DFT results

* Y2CH2 (space group P-3m1): r2SCAN absorption of a small sphere in water (400 to 700 nm) 16 μm²/μm³, absorption of a small sphere in water (700 to 1350 nm) 3.7 μm²/μm³
* ZrIr2Pd (space group P4/mmm): r2SCAN absorption of a small sphere in water (400 to 700 nm) 8.1 μm²/μm³, absorption of a small sphere in water (700 to 1350 nm) 4.7 μm²/μm³
* ZrMo5 (space group C2/m): r2SCAN absorption of a small sphere in water (400 to 700 nm) 9.7 μm²/μm³, absorption of a small sphere in water (700 to 1350 nm) 3.7 μm²/μm³
* CuAuSb2 (space group Amm2): r2SCAN absorption of a small sphere in water (400 to 700 nm) 18 μm²/μm³, absorption of a small sphere in water (700 to 1350 nm) 4.7 μm²/μm³
* MgAg6Al (space group P-6m2): r2SCAN absorption of a small sphere in water (400 to 700 nm) 25 μm²/μm³, absorption of a small sphere in water (700 to 1350 nm) 1.4 μm²/μm³
* NbFeCoIn (space group F-43m): r2SCAN absorption of a small sphere in water (400 to 700 nm) 9.8 μm²/μm³, absorption of a small sphere in water (700 to 1350 nm) 4.2 μm²/μm³
* Sc5Pt6Al (space group Immm): r2SCAN absorption of a small sphere in water (400 to 700 nm) 32 μm²/μm³, absorption of a small sphere in water (700 to 1350 nm) 4.0 μm²/μm³
* Y3Mg2Cu7 (space group R-3m): r2SCAN absorption of a small sphere in water (400 to 700 nm) 30 μm²/μm³, absorption of a small sphere in water (700 to 1350 nm) 4.3 μm²/μm³
* Ta6Mo5Si (space group Immm): r2SCAN absorption of a small sphere in water (400 to 700 nm) 9.8 μm²/μm³, absorption of a small sphere in water (700 to 1350 nm) 3.5 μm²/μm³
* Ti5CrFe4 (space group P4/mmm): r2SCAN absorption of a small sphere in water (400 to 700 nm) 7.1 μm²/μm³, absorption of a small sphere in water (700 to 1350 nm) 3.0 μm²/μm³
* LiPtCd2 (space group Fm-3m): r2SCAN absorption of a small sphere in water (400 to 700 nm) 34 μm²/μm³, absorption of a small sphere in water (700 to 1350 nm) 2.0 μm²/μm³
* La2PdPtSi4 (space group Amm2): r2SCAN absorption of a small sphere in water (400 to 700 nm) 18 μm²/μm³, absorption of a small sphere in water (700 to 1350 nm) 6.7 μm²/μm³
* RuIr2Ga4 (space group I4/mmm): r2SCAN absorption of a small sphere in water (400 to 700 nm) 15 μm²/μm³, absorption of a small sphere in water (700 to 1350 nm) 5.8 μm²/μm³
* NbMnSi (space group P-62m): r2SCAN absorption of a small sphere in water (400 to 700 nm) 13 μm²/μm³, absorption of a small sphere in water (700 to 1350 nm) 4.8 μm²/μm³
* In2Al (space group I4/mcm): r2SCAN absorption of a small sphere in water (400 to 700 nm) 3.6 μm²/μm³, absorption of a small sphere in water (700 to 1350 nm) 0.98 μm²/μm³
* Ag3Zn8 (space group C2/m): r2SCAN absorption of a small sphere in water (400 to 700 nm) 9.3 μm²/μm³, absorption of a small sphere in water (700 to 1350 nm) 2.1 μm²/μm³
* Zr6AgAu (space group I4/mmm): r2SCAN absorption of a small sphere in water (400 to 700 nm) 16 μm²/μm³, absorption of a small sphere in water (700 to 1350 nm) 3.7 μm²/μm³
* Mg2IrZn2 (space group C2/c): r2SCAN absorption of a small sphere in water (400 to 700 nm) 16 μm²/μm³, absorption of a small sphere in water (700 to 1350 nm) 5.2 μm²/μm³
* Sr2IrAl2 (space group R-3m): r2SCAN absorption of a small sphere in water (400 to 700 nm) 34 μm²/μm³, absorption of a small sphere in water (700 to 1350 nm) 9.1 μm²/μm³
* Mg2Rh5PdB2 (space group P4/mbm): r2SCAN absorption of a small sphere in water (400 to 700 nm) 18 μm²/μm³, absorption of a small sphere in water (700 to 1350 nm) 3.9 μm²/μm³
* Sc2Au8Al (space group Immm): r2SCAN absorption of a small sphere in water (400 to 700 nm) 18 μm²/μm³, absorption of a small sphere in water (700 to 1350 nm) 4.9 μm²/μm³
* SrIr2Zn3 (space group Cmcm): r2SCAN absorption of a small sphere in water (400 to 700 nm) 24 μm²/μm³, absorption of a small sphere in water (700 to 1350 nm) 6.5 μm²/μm³
* La3Ag2Ga9 (space group Immm): r2SCAN absorption of a small sphere in water (400 to 700 nm) 12 μm²/μm³, absorption of a small sphere in water (700 to 1350 nm) 4.4 μm²/μm³
* Ca3ZnIn12 (space group P4/mmm): r2SCAN absorption of a small sphere in water (400 to 700 nm) 7.8 μm²/μm³, absorption of a small sphere in water (700 to 1350 nm) 1.5 μm²/μm³
* YbZn2Sb2 (space group P-3m1): r²SCAN+rVV10 absorption of a small sphere in water (400 to 700 nm) 5.7 μm²/μm³, absorption of a small sphere in water (700 to 1350 nm) 3.4 μm²/μm³
* La2SnGe (space group P21/m): r2SCAN absorption of a small sphere in water (400 to 700 nm) 13 μm²/μm³, absorption of a small sphere in water (700 to 1350 nm) 5.6 μm²/μm³
* CaLaCu2 (space group Fm-3m): r2SCAN absorption of a small sphere in water (400 to 700 nm) 25 μm²/μm³, absorption of a small sphere in water (700 to 1350 nm) 9.7 μm²/μm³
* La3CuN (space group Pnma): r2SCAN absorption of a small sphere in water (400 to 700 nm) 28 μm²/μm³, absorption of a small sphere in water (700 to 1350 nm) 5.9 μm²/μm³
* Sr2AgAuBi2 (space group P-6m2): r²SCAN+rVV10 absorption of a small sphere in water (400 to 700 nm) 13 μm²/μm³, absorption of a small sphere in water (700 to 1350 nm) 2.1 μm²/μm³
* La2Mg4PtAu (space group Amm2): r2SCAN absorption of a small sphere in water (400 to 700 nm) 20 μm²/μm³, absorption of a small sphere in water (700 to 1350 nm) 5.3 μm²/μm³
* Ba2Pd3AuBi4 (space group P-4m2): r²SCAN+rVV10 absorption of a small sphere in water (400 to 700 nm) 24 μm²/μm³, absorption of a small sphere in water (700 to 1350 nm) 7.9 μm²/μm³
* PtGa2Al6 (space group Immm): r2SCAN absorption of a small sphere in water (400 to 700 nm) 6.0 μm²/μm³, absorption of a small sphere in water (700 to 1350 nm) 5.5 μm²/μm³